Simulation summary

According to r²SCAN, a (1 0 0)-oriented BaMnFeP₂ surface in I4̄m2, #119 (5.7 Å thick) has a near-Fermi-level density of states (DOS, window half-width ≈ 0.2 eV) of 0.512 states/eV per atom, a spin polarization near EF of 35.44 % and a largest atomic spin magnetic moment of 3.319 μB.

According to WC, a (0 1 0)-oriented Ti₃MoSi₄ surface in Cmc2₁, #36 (9.9 Å thick) has a near-Fermi-level density of states (DOS, window half-width ≈ 0.2 eV) of 0.765 states/eV per atom.

According to HSE, a (112̄0)-oriented TaNbC₂ surface in R3m, #160 (9.3 Å thick) has a near-Fermi-level density of states (DOS, window half-width ≈ 0.2 eV) of 0.202 states/eV per atom.

At the r²SCAN level, BaAg2VS4 in I222 shows a near-Fermi-level density of states (DOS, window half-width ≈ 0.2 eV) of 0.284 states/eV per atom, a spin polarization near EF of 92.54 % and a largest atomic spin magnetic moment of 1.076 μB.

According to r²SCAN, a (1 0 0)-oriented La₃B₂N₄ surface in Immm, #71 (7.2 Å thick) has a near-Fermi-level density of states (DOS, window half-width ≈ 0.2 eV) of 0.328 states/eV per atom.

At the GGA-PBEsol level, RuCoGaGe in F-43m shows a near-Fermi-level density of states (DOS, window half-width ≈ 0.2 eV) of 0.460 states/eV per atom, an average vF of 2.696 10⁵ m/s, a Hill-averaged shear modulus GH of 53.90 GPa, a Young's modulus (Voigt–Reuss–Hill average) of 149.1 GPa, a C11 of 306.5 GPa and a C12 of 164.3 GPa.

According to r²SCAN, a (1 1 0)-oriented Au₅In₂ surface in C2/c, #15 (9.6 Å thick) has a near-Fermi-level density of states (DOS, window half-width ≈ 0.2 eV) of 0.310 states/eV per atom.

At the r²SCAN level, the (10-10) surface of Ti6ZnTe2 in P-62m (18.3 Å film) shows a near-Fermi-level density of states (DOS, window half-width ≈ 0.2 eV) of 0.953 states/eV per atom.

At the LDA level, the (100) surface of Ti3Sn2N5 in C2/m (20.0 Å film) shows a near-Fermi-level density of states (DOS, window half-width ≈ 0.2 eV) of 0.253 states/eV per atom.

At the r²SCAN+rVV10 level, a (1 1 0)-oriented MgSc₃In₂ surface in P4/mmm, #123 (5.0 Å thick) shows a near-Fermi-level density of states (DOS, window half-width ≈ 0.2 eV) of 1.066 states/eV per atom.

According to GGA-PBEsol, a (0 1 0)-oriented Ta₃TiC₃Si surface in Cm, #8 (7.6 Å thick) has a near-Fermi-level density of states (DOS, window half-width ≈ 0.2 eV) of 0.516 states/eV per atom.

At the r²SCAN level, a (1 0 0)-oriented Hf₂CuGe surface in P2₁/m, #11 (9.9 Å thick) shows a near-Fermi-level density of states (DOS, window half-width ≈ 0.2 eV) of 0.488 states/eV per atom.